First-principles data

ωB97M-V//r2SCAN+rVV10 gives the reaction O-HfCl(OH)2* + H2O → O-Hf(OH)3* + HCl (co-reactant's ligand exchange; following O-H* + HfCl4 → O-HfCl3* + HCl and then O-HfCl3* + H2O → O-HfCl2(OH)* + HCl and then O-HfCl2(OH)* + H2O → O-HfCl(OH)2* + HCl; the grafted Hf is bonded to one O and one OH of the surface) on α-cristobalite SiO2(101) with 4.9 single silanols per nm² (1.63 nm² cell) (remark: not checked against measurements) a reactant adsorption energy (negative if bound) of -0.80 eV, a ΔE_rxn from the separated reactants to the separated products of 0.38 eV, an energy of reaction from isolated reactants to adsorbed products, before any product desorbs of 0.07 eV and a desorption energy of the volatile product of 0.31 eV.
HSE06-D3(BJ)//r2SCAN+rVV10 gives the reaction GeH4(g) + Cl* → GeH3* + HCl(g) (exchange with a surface group; the two bonds swap partners) at a surface Si atom on chlorine-terminated Si(111) surface (lateral cell size 1.15 nm²) (remark: not checked against measurements) an E_ads before reaction (negative = bound) of -0.18 eV, a ΔE_rxn (separated reactants → separated products) of 0.38 eV, an E(adsorbed products before desorption) − E(separated reactants) of 0.19 eV and an energy of desorption of the volatile reaction product of 0.18 eV.
HSE06-D3(BJ)//r2SCAN+rVV10 predicts that the etch step CH3Cl(g) → CH3 (on 1 O) + Cl (on 1 Zr) (CH3Cl breaking its C-Cl bond) on bare monoclinic ZrO2(-111) (1.33 nm² cell) (remark: not checked against measurements) has a reactant adsorption energy before reaction (negative means binding) of -0.79 eV and a ΔE from the separated reactants to the product of -1.60 eV.
r2SCAN+rVV10 gives the reaction H2S(g) → SH* + H* (dissociative adsorption; SH goes to the In atom and H to the P atom) at two top atoms that surface each other across a trough (bare In and bare P) on clean (110)-oriented InP surface (lateral cell size 1.47 nm²) (remark: not checked against measurements) an E_ads before reaction (negative = bound) of -0.89 eV and a ΔE_rxn (separated reactants → product) of -0.94 eV.
HSE06-D3(BJ)//r2SCAN+rVV10 with a ωB97M-V cluster correction predicts that the etch step (*Si)3CH + HF(g) → (*Si)2CH2 + *SiF (HF breaking the C-Si back bond) on SiC (4H polytype, (000-1) surface, each top C singly H-terminated) (0.98 nm² slab model) (remark: not checked against measurements; on the hexagonally stacked one of this polytype's two terraces) has an E_ads of the reactant (negative if bound) of -0.17 eV.
RPBE//r2SCAN+rVV10 predicts that the ligand transfer F* + SiCl4 → Cl* + SiFCl3, which hands Cl to a top Hf atom (originally bonded to 5 F and 3 O) on m-HfO2(-111) fluorinated to 18.3 F per nm² (A = 1.31 nm² per surface cell) (remark: not checked against measurements; the starting site has a lower form; the surface is metastable, as it has a lower form) has a reactant adsorption energy before reaction (negative means binding) of 0.33 eV, an energy of reaction from the isolated reactants to the adsorbed products, without desorption of 1.31 eV and an overall reaction energy for the lowest-energy surface structure found, separated reactants to separated products of 0.10 eV.
r2SCAN+rVV10 gives the reaction Ge2H6(g) + H* → GeH3* + GeH4(g) (exchange with a surface group; the molecule's Ge atom gives one of its own H atoms to the leaving group, and takes the surface's) at a surface Si atom on H-covered Si0.75Ge0.25(001)-2×1, strained to the lattice of Si (−1.0%) (2.36 nm² cell) (remark: not checked against measurements; one random arrangement of the alloy) a reactant adsorption energy (negative if bound) of -0.36 eV, a ΔE_rxn from the separated reactants to the separated products of -0.15 eV, an energy of reaction from isolated reactants to adsorbed products, before any product desorbs of -0.30 eV and a desorption energy of the volatile product of 0.15 eV.
RPBE//r2SCAN+rVV10 gives the etch step (*Ge)SiHF2 + H2O(g) → *GeH + SiHF2(OH)(g) (H2O breaking the last Si-Ge back bond) on (111) surface of germanium with every outermost atom terminated by a single hydrogen atom (1.25 nm² slab model) (remark: not checked against measurements) an E_ads of the reactant (negative if bound) of 0.17 eV, a ΔE (separated reactants → separated products) of -0.93 eV, a ΔE_rxn from isolated reactants to adsorbed products (before desorption) of -0.81 eV and an E_des of the gaseous product of -0.13 eV.
rev-vdW-DF2//r2SCAN+rVV10 gives the reaction O-H* + ZnEt2 → O-ZnEt* + C2H6 (first ligand exchange) on hydroxylated α-Al2O3(0001), with 15.3 bridging OH per nm² (1.37 nm² cell) (remark: not checked against measurements) a reactant adsorption energy (negative if bound) of -0.64 eV, a ΔE_rxn from the separated reactants to the separated products of -1.43 eV, an energy of reaction from isolated reactants to adsorbed products, before any product desorbs of -1.69 eV and a desorption energy of the volatile product of 0.26 eV.
RPBE//r2SCAN+rVV10 predicts that the etch step (*N)2(*NH)SiF + H2(g) → (*N)2SiHF···*NH2 (H2 adding across the Si-N back bond (to *NH)) on NH2/NH-terminated β-Si3N4(0001) (6.0 and 6.0 nm⁻², respectively) (A = 1.50 nm² per surface cell) (remark: not checked against measurements) has a reactant adsorption energy before reaction (negative means binding) of 0.02 eV and a ΔE from the separated reactants to the product of 1.97 eV.
rev-vdW-DF2//r2SCAN+rVV10 gives the etch step CCl4(g) → CCl3 (near the surface, with no covalent bond to it) + Cl (on 1 Ti), where the CCl3 is held as a cation (CCl4 breaking its C-Cl bond) on clean anatase TiO2(101) (A = 1.16 nm² per surface cell) (remark: not checked against measurements) a reactant adsorption energy before reaction (negative means binding) of -0.46 eV and a ΔE from the separated reactants to the product of 0.57 eV.
RPBE//r2SCAN+rVV10 predicts that the reaction SiH3CH3(g) → SiH2CH3* + H* (dissociative adsorption) at the two atoms of one dimer (bare Si and bare Si) on clean Si(001)-2×1, with one Sb atom in the nearest like top site that isn't bonded to the site (2.36 nm² cell) (remark: not checked against measurements) has a reactant adsorption energy (negative if bound) of -0.02 eV and a ΔE_rxn from the separated reactants to the product of -1.68 eV.